Calculated properties

Task: estimate the PBEsol on r2SCAN+rVV10 geometries result for an isolated ZnO(100) slab of 8 cation planes built from the B1 (Fm-3m) phase ((2×2) surface cell of 36 Å², 4 H<sub>2</sub>O adsorbed per side) (remark: not checked against measurements).
Answer: total energy referenced to the bulk P63mc wurtzite crystal and isolated H<sub>2</sub>O molecules (T = 0 K) 135.2 meV per cation and energy difference between the parent bulk and wurtzite (P63mc), parent minus wurtzite 226.5 meV per cation